OFR2 predicts that Ti₂WAl₉ (Fmmm) (remark: doubtful: it includes the strain energy of another functional's geometry) has an E_mix (ref. TiAl₃ and WAl₃, both I4/mmm) of -37.63 meV/atom.